Calculated properties

With harmonic transition-state theory on optB88-vdW//rev-vdW-DF2, we obtain for the reaction Ir(cod)* → Ir(cyclo[CCH2CH2CHCHCH2CH2CH])* + H* on Si-terminated IrSi(011) (axes b < a < c) (cod: 1,5-cyclooctadiene) (remark: the same calculation in rev-vdW-DF2 missed its lab check on barriers) a lg(k_fwd/s⁻¹) at 200 °C of -2.7, a lg(k_fwd/s⁻¹) at 300 °C of 0.0, a lg(k_fwd/s⁻¹) at 400 °C of 1.9 and a log10 of the reverse reaction rate per site in s⁻¹ at unit coverages and 300 °C of 3.8.
Calculations on SiCl2I2* → SiClI2* + Cl* on the Si/Ti-terminated C54-TiSi2(131) surface (lattice parameters a < b < c) with harmonic transition-state theory on optB88-vdW//rev-vdW-DF2 (remark: the same calculation in rev-vdW-DF2 missed its lab check on barriers; an adsorbate has partly split; it probably has a faster way to split) yield a lg(k_fwd/s⁻¹) at 200 °C of 12.6, a lg(k_fwd/s⁻¹) at 300 °C of 12.6 and a lg(k_fwd/s⁻¹) at 400 °C of 12.6.
Calculations on the reaction Ir(CH2CHCH2)(CO)3* + O* → Ir(CO)3* + CH2CH(CH2)O* on the Ir(111) surface with harmonic transition-state theory on rev-vdW-DF2 (remark: this method missed its lab check on barriers; a bond is so stretched that an adsorbate may be little more than its pieces; a ligand is bound by another atom than usual; the saddle is only one stage's, and another may be higher; the barrier may be far too high, as the path may not begin at the reactant's lowest pose; DFT didn't follow the whole path) yield a log10 k_fwd (s⁻¹ per site, unit coverages) at 200 °C of -13.6, a log10 k_fwd (s⁻¹ per site, unit coverages) at 300 °C of -9.0 and a log10 k_fwd (s⁻¹ per site, unit coverages) at 400 °C of -5.7.
Calculations on the CH2OH* fragmentation step giving CH2* + OH* on an Al3Sc(111) slab with an Al/Sc mixed termination with harmonic transition-state theory on RPBE//rev-vdW-DF2 yield a lg(k_fwd/s⁻¹) at 200 °C of 6.8, a lg(k_fwd/s⁻¹) at 300 °C of 7.9, a lg(k_fwd/s⁻¹) at 400 °C of 8.6 and a log10 of the reverse reaction rate per site in s⁻¹ at unit coverages and 300 °C of -7.4.
With harmonic transition-state theory on RPBE//rev-vdW-DF2, we obtain for the surface step Ta(CH3O)* + H* → Ta* + CH3OH* over Si-terminated TaSi2(10-12) (remark: the saddle is only one stage's, and another may be higher; DFT didn't follow the whole path) a log10 k_fwd (s⁻¹ per site, unit coverages) at 200 °C of -13.5, a log10 k_fwd (s⁻¹ per site, unit coverages) at 300 °C of -8.9, a log10 k_fwd (s⁻¹ per site, unit coverages) at 400 °C of -5.6 and a log10 of the reverse reaction rate per site in s⁻¹ at unit coverages and 300 °C of 13.1.
Calculations on the reaction SiH4* → SiH3* + H* on Ni/Si-terminated NiSi(111) with harmonic transition-state theory on r2SCAN+rVV10//rev-vdW-DF2 (remark: the same calculation in rev-vdW-DF2 missed its lab check on barriers; the saddle is mainly another motion than the bond's breaking) yield a lg(k_fwd/s⁻¹) at 200 °C of 9.8, a lg(k_fwd/s⁻¹) at 300 °C of 10.1, a lg(k_fwd/s⁻¹) at 400 °C of 10.3, a log10 of the reverse reaction rate per site in s⁻¹ at unit coverages and 300 °C of -1.3 and a log10 of the reaction probability per incident gas molecule at 300 °C of -1.5.
Calculations on the reaction Ni(Cp)* → Ni* + (Cp)* on Si-terminated NiSi2(111) with harmonic transition-state theory on RPBE//rev-vdW-DF2 yield a lg(k_fwd/s⁻¹) at 200 °C of 7.9, a lg(k_fwd/s⁻¹) at 300 °C of 8.8, a lg(k_fwd/s⁻¹) at 400 °C of 9.4 and a log10 of the reverse reaction rate per site in s⁻¹ at unit coverages and 300 °C of 9.7.
Calculations on SiOH(a) → OH(a) + Si(a) on the Ru(0001) facet with harmonic transition-state theory on rev-vdW-DF2 (remark: this method missed its lab check on barriers) yield a lg(k_fwd/s⁻¹) at 200 °C of -2.5, a lg(k_fwd/s⁻¹) at 300 °C of 0.0, a lg(k_fwd/s⁻¹) at 400 °C of 1.7 and a log10 of the reverse reaction rate per site in s⁻¹ at unit coverages and 300 °C of 7.9.
With harmonic transition-state theory on RPBE//rev-vdW-DF2, we obtain for the reaction HF* + O* → OH* + F* on Al-terminated θ-CuAl2(001) (remark: a lower minimum lies just before the saddle) a log10 k_fwd (s⁻¹ per site, unit coverages) at 200 °C of 7.0, a log10 k_fwd (s⁻¹ per site, unit coverages) at 300 °C of 7.9 and a log10 k_fwd (s⁻¹ per site, unit coverages) at 400 °C of 8.5.
Calculations on H atom transfer from adsorbed CH3C(CH)NH2 to the Si-terminated CoSi2(111) surface, leaving CH3C(CH)NH* with harmonic transition-state theory on RPBE//rev-vdW-DF2 yield a lg(k_fwd/s⁻¹) at 200 °C of 5.0, a lg(k_fwd/s⁻¹) at 300 °C of 6.2, a lg(k_fwd/s⁻¹) at 400 °C of 7.1 and a log10 of the reverse reaction rate per site in s⁻¹ at unit coverages and 300 °C of 1.0.
With harmonic transition-state theory on optB88-vdW//rev-vdW-DF2, we obtain for the reaction SiFI* → SiI* + F* on Ni-terminated δ-Ni2Si(100) (axes b < a < c) (remark: the same calculation in rev-vdW-DF2 missed its lab check on barriers; an adsorbate has partly split) a lg(k_fwd/s⁻¹) at 200 °C of -0.7, a lg(k_fwd/s⁻¹) at 300 °C of 1.6 and a lg(k_fwd/s⁻¹) at 400 °C of 3.2.
With harmonic transition-state theory on r2SCAN+rVV10//rev-vdW-DF2, we obtain for the reaction CH2* + O* → CH* + OH* on Mo(110) (remark: the same calculation in rev-vdW-DF2 missed its lab check on barriers) a log10 k_fwd (s⁻¹ per site, unit coverages) at 200 °C of 0.6, a log10 k_fwd (s⁻¹ per site, unit coverages) at 300 °C of 2.7, a log10 k_fwd (s⁻¹ per site, unit coverages) at 400 °C of 4.1 and a log10 of the reverse reaction rate per site in s⁻¹ at unit coverages and 300 °C of 6.4.
With harmonic transition-state theory on rev-vdW-DF2, we obtain for H atom transfer from adsorbed CH3CH2CH3 to the Al-terminated Al3Ta(110) surface, leaving CH3CH2CH2* (remark: this method missed its lab check on barriers) a lg(k_fwd/s⁻¹) at 200 °C of -4.0, a lg(k_fwd/s⁻¹) at 300 °C of -1.3, a lg(k_fwd/s⁻¹) at 400 °C of 0.6, a log10 of the reverse reaction rate per site in s⁻¹ at unit coverages and 300 °C of 3.7 and a log10 of the reaction probability per incident gas molecule at 300 °C of -13.9.
Calculations on the reaction RuCl* → Ru* + Cl* on Ru/Si-terminated CsCl-type RuSi(110) with harmonic transition-state theory on rev-vdW-DF2 (remark: this method missed its lab check on barriers) yield a lg(k_fwd/s⁻¹) at 200 °C of 3.4, a lg(k_fwd/s⁻¹) at 300 °C of 5.0, a lg(k_fwd/s⁻¹) at 400 °C of 6.1 and a log10 of the reverse reaction rate per site in s⁻¹ at unit coverages and 300 °C of 12.0.
Calculations on the reaction MoH2Cp2* → MoH2(Cp)* + (Cp)* on Mo/N-terminated β-Mo2N(001) with harmonic transition-state theory on r2SCAN+rVV10//rev-vdW-DF2 (remark: the same calculation in rev-vdW-DF2 missed its lab check on barriers; it probably has a faster way to split) yield a lg(k_fwd/s⁻¹) at 200 °C of 11.9, a lg(k_fwd/s⁻¹) at 300 °C of 12.2, a lg(k_fwd/s⁻¹) at 400 °C of 12.4, a log10 of the reverse reaction rate per site in s⁻¹ at unit coverages and 300 °C of 8.3 and a log10 of the reaction probability per incident gas molecule at 300 °C of 0.0.
Calculations on the reaction CH3NCHO* + O* → CH3NCO* + OH* on the Cu(111) surface with harmonic transition-state theory on optB88-vdW//rev-vdW-DF2 (remark: the same calculation in rev-vdW-DF2 missed its lab check on barriers) yield a log10 k_fwd (s⁻¹ per site, unit coverages) at 200 °C of -2.3, a log10 k_fwd (s⁻¹ per site, unit coverages) at 300 °C of 0.5, a log10 k_fwd (s⁻¹ per site, unit coverages) at 400 °C of 2.4 and a log10 of the reverse reaction rate per site in s⁻¹ at unit coverages and 300 °C of 2.5.
Calculations on the reaction Co(tmeda)* → Co(CH3N(CH3)CH2CHN(CH3)CH3)* + H* on Al/Co-terminated CoAl(110) (tmeda: tetramethylethylenediamine) with harmonic transition-state theory on rev-vdW-DF2 (remark: this method missed its lab check on barriers; the barrier may be too low, as DFT didn't follow the whole path) yield a lg(k_fwd/s⁻¹) at 200 °C of 4.1, a lg(k_fwd/s⁻¹) at 300 °C of 5.7, a lg(k_fwd/s⁻¹) at 400 °C of 6.9 and a log10 of the reverse reaction rate per site in s⁻¹ at unit coverages and 300 °C of 5.5.
Calculations on W(CH3)(a) → W(CH2)(a) + H(a) on the W(110) facet with harmonic transition-state theory on RPBE//rev-vdW-DF2 yield a lg(k_fwd/s⁻¹) at 200 °C of 5.2, a lg(k_fwd/s⁻¹) at 300 °C of 6.3, a lg(k_fwd/s⁻¹) at 400 °C of 7.1 and a log10 of the reverse reaction rate per site in s⁻¹ at unit coverages and 300 °C of 6.9.
Calculations on H atom transfer from adsorbed CH2CHCHC to the Si-terminated Mo3Si(110) surface, leaving CHCHCHC* with harmonic transition-state theory on RPBE//rev-vdW-DF2 yield a lg(k_fwd/s⁻¹) at 200 °C of 3.9, a lg(k_fwd/s⁻¹) at 300 °C of 5.4, a lg(k_fwd/s⁻¹) at 400 °C of 6.5 and a log10 of the reverse reaction rate per site in s⁻¹ at unit coverages and 300 °C of 8.5.
With harmonic transition-state theory on optB88-vdW//rev-vdW-DF2, we obtain for the reaction Rh(CH2CHCHCH2)(Cp)* → Rh(CH2CHCCH2)(Cp)* + H* on Rh(111) (remark: the same calculation in rev-vdW-DF2 missed its lab check on barriers) a lg(k_fwd/s⁻¹) at 200 °C of 5.8, a lg(k_fwd/s⁻¹) at 300 °C of 6.9, a lg(k_fwd/s⁻¹) at 400 °C of 7.8, a log10 of the reverse reaction rate per site in s⁻¹ at unit coverages and 300 °C of 1.0 and a log10 of the reaction probability per incident gas molecule at 300 °C of 0.0.
With harmonic transition-state theory on rev-vdW-DF2, we obtain for the CH2NC* fragmentation step giving CH2* + CN* on a RhAl(110) slab with an Al/Rh mixed termination (remark: this method missed its lab check on barriers) a lg(k_fwd/s⁻¹) at 200 °C of 6.7, a lg(k_fwd/s⁻¹) at 300 °C of 7.9, a lg(k_fwd/s⁻¹) at 400 °C of 8.7 and a log10 of the reverse reaction rate per site in s⁻¹ at unit coverages and 300 °C of 6.2.
With harmonic transition-state theory on optB88-vdW//rev-vdW-DF2, we obtain for CH2OH* → HCHO* + H* on Al/Ni-terminated NiAl(110) (remark: the same calculation in rev-vdW-DF2 missed its lab check on barriers) a lg(k_fwd/s⁻¹) at 200 °C of 8.8, a lg(k_fwd/s⁻¹) at 300 °C of 9.5, a lg(k_fwd/s⁻¹) at 400 °C of 10.0 and a log10 of the reverse reaction rate per site in s⁻¹ at unit coverages and 300 °C of 4.4.
With harmonic transition-state theory on rev-vdW-DF2, we obtain for PH* dissociation into H* + P* over Si-terminated PtSi(011) (axis order b < a < c) (remark: this method missed its lab check on barriers) a lg(k_fwd/s⁻¹) at 200 °C of 7.4, a lg(k_fwd/s⁻¹) at 300 °C of 8.3, a lg(k_fwd/s⁻¹) at 400 °C of 9.0 and a log10 of the reverse reaction rate per site in s⁻¹ at unit coverages and 300 °C of 6.2.
Calculations on the reaction Al(CH3CH(CH3)O)(CH3)* → Al(CH3CH(CH3)O)* + CH3* on Al-terminated γ-TiAl(110) with harmonic transition-state theory on r2SCAN+rVV10//rev-vdW-DF2 (remark: the same calculation in rev-vdW-DF2 missed its lab check on barriers; the slab's lower magnetic state isn't used) yield a lg(k_fwd/s⁻¹) at 200 °C of 2.7, a lg(k_fwd/s⁻¹) at 300 °C of 4.4, a lg(k_fwd/s⁻¹) at 400 °C of 5.7 and a log10 of the reverse reaction rate per site in s⁻¹ at unit coverages and 300 °C of 11.7.